Calculated properties

a regular Sn-Al bond with added 2 F near the interface of amorphous Al2O3 on SnO(001), 0.7 Å into the SnO from interface 1
functional: HSE06+D3(BJ)
remark: one site in one model; one charge is only metastable; this method missed its lab check
0/-2 trap level above the SnO valence band edge: 0.33 eV